Computed values

the reaction Ru(C6H6)(chd)* → Ru(cyclo[CH2CHCHCHCHCH])(C6H6)* + H* on Ru(0001) precovered with 7.5 O per nm² (1.59 nm² cell, chd: 1,3-cyclohexadiene) was studied in RPBE//rev-vdW-DF2, where its energy of the transition state less that on the clean surface, both relative to the gas equals 0.47 eV.